Task: estimate the DFT (r2SCAN) result for CuO$_{8}$P$_{2}$Sr$_{2}$ (space group C2/m, monoclinic).
Answer: onset of strong absorption (10 per μm) 6.849 eV, reflectance at 589 nm 8.355 %, refractive index at 589 nm 1.813, extinction coefficient at 589 nm 0.003, refractive index at 193 nm 1.879 and extinction coefficient at 193 nm 0.031

Task: estimate the DFT (PBEsol) result for MgPb$_{3}$S$_{3}$Se (space group R3m, rhombohedral) (+3% biaxial strain parallel to (0001)).
Answer: onset of strong absorption (10 per μm) 1.831 eV, reflectance at 589 nm 47.12 %, refractive index at 589 nm 5.257, extinction coefficient at 589 nm 0.783, refractive index at 193 nm 1.260 and extinction coefficient at 193 nm 1.605

Q: What does DFT (PBEsol) give for Nb$_{2}$O$_{5}$ (space group Pnma, orthorhombic)?
A: The onset of strong absorption (10 per μm) is 3.871 eV, the reflectance at 589 nm is 16.02 %, the refractive index at 589 nm is 2.335, the extinction coefficient at 589 nm is 0.000 and the refractive index at 193 nm is 1.907.
Measurements on Nb2O5 (B, C2/c) find a refractive index of 2.64 (at 632.8 nm).

Task: estimate the LAK result for AlBiSe (space group Pnma, orthorhombic).
Answer: onset of strong absorption (10 per μm) 2.215 eV, reflectance at 589 nm 32.92 %, refractive index at 193 nm 1.398 and extinction coefficient at 193 nm 1.897

Task: estimate the TASK result for GeHgSr$_{2}$ (space group Fm$\bar{3}$m, cubic).
Answer: onset of strong absorption (10 per μm) 0.765 eV, reflectance at 589 nm 64.22 %, refractive index at 589 nm 2.339 and refractive index at 193 nm 1.380

Task: estimate the mBJ result for zinc blende MgSe (space group F$\bar{4}$3m, cubic) (+3% biaxial strain parallel to (001)).
Answer: onset of strong absorption (10 per μm) 4.952 eV, reflectance at 589 nm 12.19 %, refractive index at 589 nm 2.073, extinction coefficient at 589 nm 0.000, refractive index at 193 nm 2.782 and extinction coefficient at 193 nm 1.864
Experimentally, unstrained MgSe (phase not stated) has a refractive index of 2.44 (at 589 nm).

Task: estimate the DFT (PBEsol) result for ordered SnCdS$_{1.5}$Se$_{0.5}$ (space group Pmm2, orthorhombic).
Answer: onset of strong absorption (10 per μm) 1.578 eV, reflectance at 589 nm 30.27 %, refractive index at 589 nm 2.686, extinction coefficient at 589 nm 1.350, refractive index at 193 nm 1.233 and extinction coefficient at 193 nm 1.970

Q: What does DFT (PBEsol) give for LaSF (space group P4/nmm)?
A: The onset of strong absorption (10 per μm) is 3.413 eV, the reflectance at 589 nm is 21.66 %, the refractive index at 589 nm is 2.741, the extinction coefficient at 589 nm is 0.023, the refractive index at 193 nm is 2.698 and the extinction coefficient at 193 nm is 2.061.
As measured, LaSF (P4/nmm) has a refractive index of 2.06 (at 589 nm, middle principal value).

Task: estimate the TASK result for beta-BO$_{3}$Yb.
Answer: onset of strong absorption (10 per μm) 8.426 eV, reflectance at 589 nm 6.361 %, refractive index at 589 nm 1.675, extinction coefficient at 589 nm 0.000, refractive index at 193 nm 1.844 and extinction coefficient at 193 nm 0.000
Experimentally, BO3Yb (phase not stated) has a refractive index of 1.812 (at 589 nm, middle principal value).

Q: What does MS2 give for Hg3PbS2Se2 (space group Cmm2)?
A: The onset of strong absorption (10 per μm) is 1.648 eV, the reflectance at 589 nm is 35.06 %, the refractive index at 589 nm is 3.554, the extinction coefficient at 589 nm is 1.073, the refractive index at 193 nm is 1.819 and the extinction coefficient at 193 nm is 1.497.

Task: estimate the revTPSS result for Fe$_{3}$HfSb$_{2}$Ti (space group R3m, rhombohedral).
Answer: onset of strong absorption (10 per μm) 1.074 eV, reflectance at 589 nm 52.26 %, refractive index at 589 nm 4.791, extinction coefficient at 589 nm 2.571, refractive index at 193 nm 1.978 and extinction coefficient at 193 nm 2.361

Q: What does HISS give for Ag$_{3}$AsK$_{3}$Sb (space group R3m, rhombohedral) (4.5 GPa)?
A: The onset of strong absorption (10 per μm) is 2.277 eV, the reflectance at 589 nm is 31.86 %, the refractive index at 589 nm is 3.559, the extinction coefficient at 589 nm is 0.328, the refractive index at 193 nm is 1.342 and the extinction coefficient at 193 nm is 1.547.

Task: estimate the evGW@r2SCAN result for ordered SrHf$_{0.5}$Ti$_{0.5}$O$_{3}$ (space group P4/mmm, tetragonal) (10 GPa).
Answer: onset of strong absorption (10 per μm) 6.083 eV, reflectance at 589 nm 10.90 %, refractive index at 589 nm 1.986, extinction coefficient at 589 nm 0.000, refractive index at 193 nm 2.574 and extinction coefficient at 193 nm 0.328

Q: What does M06-2X give for SeTeZr (space group I2$_{1}$2$_{1}$2$_{1}$, orthorhombic) (-0.5% axial strain in the [010] direction)?
A: The onset of strong absorption (10 per μm) is 4.227 eV, the reflectance at 589 nm is 16.10 %, the refractive index at 589 nm is 2.340, the extinction coefficient at 589 nm is 0.000, the refractive index at 193 nm is 2.155 and the extinction coefficient at 193 nm is 1.649.

Task: estimate the hybrid DFT (HSE06) result for AlB$_{4}$N$_{5}$ (space group Imm2, orthorhombic).
Answer: onset of strong absorption (10 per μm) 8.467 eV, reflectance at 589 nm 12.03 %, refractive index at 589 nm 2.062, extinction coefficient at 589 nm 0.000, refractive index at 193 nm 2.320 and extinction coefficient at 193 nm 0.013

Task: estimate the DFT (r2SCAN) result for AgO$_{3}$RbSn$_{2}$ (space group R$\bar{3}$m, rhombohedral).
Answer: onset of strong absorption (10 per μm) 2.205 eV, reflectance at 589 nm 24.66 %, refractive index at 589 nm 2.921, extinction coefficient at 589 nm 0.367, refractive index at 193 nm 1.640 and extinction coefficient at 193 nm 0.835

Task: estimate the QSGW result for Bi$_{2}$CaO$_{6}$Zr (space group R3, rhombohedral).
Answer: onset of strong absorption (10 per μm) 5.256 eV, reflectance at 589 nm 13.74 %, refractive index at 589 nm 2.178, extinction coefficient at 589 nm 0.000, refractive index at 193 nm 2.834 and extinction coefficient at 193 nm 0.709

Q: What does r2SCAN+rVV10 give for BrCl$_{3}$Fr$_{3}$K (space group Amm2, orthorhombic)?
A: The onset of strong absorption (10 per μm) is 5.683 eV, the reflectance at 589 nm is 6.285 %, the refractive index at 589 nm is 1.669, the extinction coefficient at 589 nm is 0.000, the refractive index at 193 nm is 2.018 and the extinction coefficient at 193 nm is 0.310.

Q: What does SCAN give for Bi$_{2}$O$_{6}$PbSr (space group R3, rhombohedral)?
A: The onset of strong absorption (10 per μm) is 2.179 eV, the reflectance at 589 nm is 25.71 %, the refractive index at 589 nm is 3.028, the extinction coefficient at 589 nm is 0.283, the refractive index at 193 nm is 1.587 and the extinction coefficient at 193 nm is 1.600.

Task: estimate the rev-vdW-DF2 result for AgNbO$_{3}$ (space group C2/m, monoclinic).
Answer: onset of strong absorption (10 per μm) 2.742 eV, reflectance at 589 nm 22.46 %, refractive index at 589 nm 2.802, extinction coefficient at 589 nm 0.006, refractive index at 193 nm 2.147 and extinction coefficient at 193 nm 1.085

Task: estimate the DFT (PBEsol) result for BiIn$_{2}$LaO$_{6}$ (space group Pmn2$_{1}$, orthorhombic).
Answer: onset of strong absorption (10 per μm) 3.308 eV, reflectance at 589 nm 19.61 %, refractive index at 589 nm 2.590, extinction coefficient at 589 nm 0.000, refractive index at 193 nm 1.997 and extinction coefficient at 193 nm 1.437

Task: estimate the DFT (r2SCAN) result for AuGaSe$_{2}$ (space group P4$_{2}$/m, tetragonal).
Answer: onset of strong absorption (10 per μm) 3.216 eV, reflectance at 589 nm 19.46 %, refractive index at 589 nm 2.579, extinction coefficient at 589 nm 0.000, refractive index at 193 nm 2.270 and extinction coefficient at 193 nm 2.053

Q: What does DD-PBE0 give for TlCaF3 (space group Pm-3m)?
A: The onset of strong absorption (10 per μm) is 7.411 eV, the reflectance at 589 nm is 5.288 %, the refractive index at 589 nm is 1.597, the extinction coefficient at 589 nm is 0.000, the refractive index at 193 nm is 1.841 and the extinction coefficient at 193 nm is 0.000.

Q: What does SCAN0 give for As$_{2}$CsMg$_{3}$PZn (space group Pmm2, orthorhombic)?
A: The onset of strong absorption (10 per μm) is 3.708 eV, the reflectance at 589 nm is 20.72 %, the refractive index at 589 nm is 2.671, the extinction coefficient at 589 nm is 0.000, the refractive index at 193 nm is 1.999 and the extinction coefficient at 193 nm is 2.512.

Task: estimate the TPSSh result for O$_{5}$Ta$_{2}$ (space group C2/m, monoclinic) (3 GPa).
Answer: onset of strong absorption (10 per μm) 4.139 eV, reflectance at 589 nm 14.92 %, refractive index at 589 nm 2.259, extinction coefficient at 589 nm 0.000, refractive index at 193 nm 2.168 and extinction coefficient at 193 nm 1.130
When O5Ta2 (phase not stated) at ambient pressure is measured, the refractive index is 2.27 (at 488 nm).

Q: What does rev-vdW-DF2 give for F$_{3}$P (space group Ama2, orthorhombic)?
A: The onset of strong absorption (10 per μm) is 5.887 eV, the reflectance at 589 nm is 4.157 %, the refractive index at 589 nm is 1.512, the extinction coefficient at 589 nm is 0.000, the refractive index at 193 nm is 1.749 and the extinction coefficient at 193 nm is 1.006.

Q: What does DFT (r2SCAN) give for chalcopyrite P$_{2}$SnZn (-1% biaxial strain parallel to (001))?
A: The onset of strong absorption (10 per μm) is 2.183 eV, the reflectance at 589 nm is 36.48 %, the refractive index at 589 nm is 4.019, the extinction coefficient at 589 nm is 0.339, the refractive index at 193 nm is 1.414 and the extinction coefficient at 193 nm is 2.549.

Task: estimate the mBJ result for Ga4Al4P5As3 (space group Pmm2).
Answer: onset of strong absorption (10 per μm) 3.284 eV, reflectance at 589 nm 26.24 %, refractive index at 589 nm 3.101, extinction coefficient at 589 nm 0.001, refractive index at 193 nm 1.822 and extinction coefficient at 193 nm 2.836

Q: What does DFT (PBEsol) give for rock salt MgTe (+1% axial strain in the [001] direction)?
A: The onset of strong absorption (10 per μm) is 2.442 eV, the reflectance at 589 nm is 33.62 %, the refractive index at 589 nm is 3.759, the extinction coefficient at 589 nm is 0.015, the refractive index at 193 nm is 1.140 and the extinction coefficient at 193 nm is 2.696.

Task: estimate the B3LYP result for Sr2OTe (space group P4/nmm) (at 2 GPa).
Answer: onset of strong absorption (10 per μm) 4.372 eV, reflectance at 589 nm 14.06 %, refractive index at 589 nm 2.200, extinction coefficient at 589 nm 0.000, refractive index at 193 nm 2.332 and extinction coefficient at 193 nm 1.357

Task: estimate the DFT (PBEsol) result for Ag$_{2}$GeMgSe$_{4}$ (space group Ama2, orthorhombic).
Answer: onset of strong absorption (10 per μm) 1.243 eV, reflectance at 589 nm 26.09 %, refractive index at 589 nm 2.872, extinction coefficient at 589 nm 0.743, refractive index at 193 nm 1.867 and extinction coefficient at 193 nm 2.025

Q: What does LC-ωPBE give for Lu3O4At (space group P4/mmm)?
A: The onset of strong absorption (10 per μm) is 9.188 eV, the reflectance at 589 nm is 8.346 %, the refractive index at 589 nm is 1.812, the extinction coefficient at 589 nm is 0.000, the refractive index at 193 nm is 1.961 and the extinction coefficient at 193 nm is 0.000.